DFT results

[r2SCAN+rVV10] C10H10Br2O2 [Cc]: ΔE_f = -0.2 eV atom⁻¹
[r2SCAN+rVV10] Ba6Pd2I3Cl [C2/m]: ΔE_f = -1.4 eV atom⁻¹
[DFT (r2SCAN)] Zr5GaSb2 [I4/mcm]: ΔE_f = -0.8 eV atom⁻¹
[DFT (r2SCAN)] LaPtGe2 [Immm]: ΔE_f = -1.0 eV atom⁻¹